Sn4P3 (R-3m) | linear response in PBEsol | electron-phonon coupling parameter λ_el-ph: 0.40
NbNi2Al5 (I4/mmm, No. 139) | r²SCAN+rVV10 | computed band-gap energy: 0.00 eV
Sc2IrO6 (P42/mnm, No. 136) | Meep, on r²SCAN with the gap of HSE06 | wire-grid polarisation extinction ratio for 365 nm light: 17.1 dB | WGP transmittance at 365 nm: 70 %
lapieite (CuNiSbS3) | AMSET without the carriers' screening of phonons (r²SCAN's bands fitted to HSE06's, with spin-orbit coupling) | electron mobility at 600 K (AMSET): 7 cm²/(V s) | peak n-type thermoelectric power factor S²σ at 600 K from AMSET: 25.9 μW/(cm K²) | Seebeck coefficient calculated with AMSET at 600 K and an electron concentration of 10¹⁹ cm⁻³: -566 μV/K | zT_max (n-type, 600 K, assumed κ_lat): 1.06 | μ_e (AMSET, 600 K, second-best axis): 6 cm²/(V s) | polar optical phonon scattering rate of electrons in the pure crystal at 600 K: 124.4 per ps